Simulation summary

Within r2SCAN on HSE06 geometries, a boron–vacancy defect pair (B_C–Vac_C) in 3C-carborundum (F-43m, no. 216) (3C polytype, charge 0, spin 1/2, about Cs symmetry, nucleus: Si with 3 C at 1.87 to 1.92 Å, with the most spin) (remark: the isotropic part lacks core polarization) is found to have a ²⁹Si Fermi contact term of -177 MHz and a silicon-29 dipolar hyperfine coupling constant (A∥ − A_iso)/2 of -20.6 MHz. Within r2SCAN on HSE06 geometries, a bismuth–silicon defect pair (Bi_Si–Si_i) in elemental silicon (charge 0, spin 1/2, about Cs symmetry, nucleus: Si with 4 Si at 2.29 to 2.45 Å and 1 Bi at 3.06 Å, part of the defect, 3.06 Å from the atom with the most spin) (remark: the isotropic part lacks core polarization) is found to have a ²⁹Si Fermi contact term of -20.6 MHz and a silicon-29 dipolar hyperfine coupling constant (A∥ − A_iso)/2 of -8.03 MHz. Within r2SCAN on HSE06 geometries, Co on Hf's site in HfSiO4 (I41/amd) (charge -3, spin 1, about C2v symmetry, nucleus: Si with 4 O at 1.59 to 1.64 Å, 3.77 Å from the atom with the most spin, mean of 2 alike) (remark: the isotropic part lacks core polarization) is found to have a ²⁹Si Fermi contact term of -0.97 MHz and a silicon-29 dipolar hyperfine coupling constant (A∥ − A_iso)/2 of -0.34 MHz. Within r2SCAN on HSE06 geometries, Ga on Si's site next to Ga on Si's site in alpha-quartz SiO2 (P3221) (charge -1, spin 1/2, about C1 symmetry, nucleus: Si with 4 O at 1.59 to 1.62 Å, 3.4 Å from the atom with the most spin) (remark: the isotropic part lacks core polarization) is found to have a ²⁹Si Fermi contact term of 0.98 MHz and a silicon-29 dipolar hyperfine coupling constant (A∥ − A_iso)/2 of -0.34 MHz. Niobium at the silicon position in beta-trisilicon tetranitride (P6_3/m, no. 176) (charge 0, spin 1/2, about Cs symmetry, nucleus: Si with 4 N at 1.71 to 1.76 Å, 3.0 Å from the atom with the most spin, mean of 2 alike) was studied in r2SCAN on HSE06 geometries (remark: the isotropic part lacks core polarization), where its ²⁹Si Fermi contact term equals -18.2 MHz and its silicon-29 dipolar hyperfine coupling constant (A∥ − A_iso)/2 equals 0.52 MHz. Within hybrid DFT (HSE06), chromium at the silicon position in zinc blende SiGe (F-43m, no. 216) (an ordered alloy, charge 0, spin 1, about Td symmetry, nucleus: Si with 4 Ge at 2.40 Å, 5.53 Å from the atom with the most spin, mean of 6 alike) (remark: may be spin-contaminated; the isotropic part lacks core polarization) is found to have a ²⁹Si Fermi contact term of -0.24 MHz and a silicon-29 dipolar hyperfine coupling constant (A∥ − A_iso)/2 of -0.15 MHz.